Simulation summary

| Crystal | Space group | System | Theory | Maximum PM-phase persistent d-shell moment [μB] | Maximum instantaneous local moment of a d shell [μB] | Quasiparticle mass renormalisation |
|---|---|---|---|---|---|---|
| NiSi | #59 | - | PBEsol+DMFT | 0.020 | 0.968 | 1.112 |
| RhCu5 | P2/m | - | PBEsol+DMFT | 0.160 | 1.146 | 1.151 |
| V3Se2Te4 | P-6m2 | - | PBEsol+DMFT | 0.787 | 1.990 | 1.783 |
| Fe2AgGa3 | #123 | - | PBEsol+DMFT | 0.557 | 1.774 | 1.668 |
| Ni3S4 | #166 | - | PBEsol+DMFT | 0.062 | 1.103 | 1.198 |
| Nb3Cu | #65 | - | PBEsol+DMFT | 0.115 | 1.750 | 1.107 |
| Co5Al | #189 | at 2 GPa | PBEsol+DMFT | 0.592 | 1.526 | 1.914 |
| Nb3WCN2 | #44 | - | PBEsol+DMFT | 0.094 | 1.650 | 1.065 |